Task: estimate the r2SCAN meta-GGA result for MnCoGe (Pnma).
Answer: density of electronic states at ε_F 0.16 per eV per atom

Q: What does r2SCAN meta-GGA give for tetragonal Mg-Pd-Ag compound Mg2Pd3Ag (No. 123)?
A: The density of electronic states at ε_F is 0.24 per eV per atom.

Task: estimate the r2SCAN meta-GGA result for hexagonal Ti4SnN2Se (No. 187).
Answer: density of electronic states at ε_F 0.52 per eV per atom

Task: estimate the r2SCAN meta-GGA result for cubic Mg-Ga compound Mg13Ga16 (No. 217).
Answer: density of electronic states at ε_F 0.38 per eV per atom